Calculated properties

## monoclinic ZrO2 (P21/c), Ca on Zr's site
DD-RSH-CAM results
remark: this charge state isn't settled
d<sub>NN</sub>(Ca–O) at q = +2: 2.17 angstrom
displacement of Ca from the lattice site in charge state +2: 0.25 angstrom
d<sub>NN</sub>(Ca–O) at q = +1: 2.23 angstrom
displacement of Ca from the lattice site in charge state +1: 0.28 angstrom
d<sub>NN</sub>(Ca–O) at q = 0: 2.23 angstrom
displacement of Ca from the lattice site in charge state 0: 0.18 angstrom

## cubic Y<sub>2</sub>O<sub>3</sub> (Ia-3), Ca dopant on an Y site, on the 8a site with 6 O neighbours at a mean 2.28 Å
DD-RSH-CAM results
d<sub>NN</sub>(Ca–O) at q = +2: 2.21 angstrom
displacement of Ca from the lattice site in charge state +2: 0.38 angstrom
d<sub>NN</sub>(Ca–O) at q = 0: 2.28 angstrom
displacement of Ca from the lattice site in charge state 0: 0.11 angstrom
d<sub>NN</sub>(Ca–O) at q = -1: 2.38 angstrom
displacement of Ca from the lattice site in charge state -1: 0.00 angstrom

## sinoite (Si<sub>2</sub>ON<sub>2</sub>), Ca dopant on a Si site
DD-RSH-CAM results
remark: this charge state isn't settled
d<sub>NN</sub>(Ca–O) at q = +4: 2.25 angstrom
displacement of Ca from the lattice site in charge state +4: 2.92 angstrom
d<sub>NN</sub>(Ca–O) at q = +2: 2.08 angstrom
displacement of Ca from the lattice site in charge state +2: 3.03 angstrom
d<sub>NN</sub>(Ca–O) at q = 0: 2.06 angstrom
displacement of Ca from the lattice site in charge state 0: 1.99 angstrom

## B-Ta<sub>2</sub>O<sub>5</sub>, Ca dopant on a Ta site
r²SCAN results
d<sub>NN</sub>(Ca–O) at q = -1: 2.13 angstrom
displacement of Ca from the lattice site in charge state -1: 0.32 angstrom
d<sub>NN</sub>(Ca–O) at q = -2: 2.17 angstrom
displacement of Ca from the lattice site in charge state -2: 0.11 angstrom
d<sub>NN</sub>(Ca–O) at q = -3: 2.15 angstrom
displacement of Ca from the lattice site in charge state -3: 0.08 angstrom